Calculated properties

[DD-PBE0 on HSE06 geometries] quartz (O2Si) (space group P3221), Cu replacing Si, q = -2, S = 1/2, approximately C2 symmetry: total net spin on copper atoms = 0.88 electrons, total net spin on oxygen atoms = 0.11 electrons, total net spin on silicon atoms = 0.01 electrons
[PBEsol on HSE06 geometries] ordered Hf0.5Zr0.5O2 (space group Pc), Cu replacing Hf, polar orthorhombic phase, Hf and Zr in alternate (001) planes, charge -1, spin 1, about C1 symmetry: total net spin on copper atoms = 0.87 electrons, total net spin on hafnium atoms = 0.01 electrons, total net spin on oxygen atoms = 1.11 electrons, total net spin on zirconium atoms = 0.01 electrons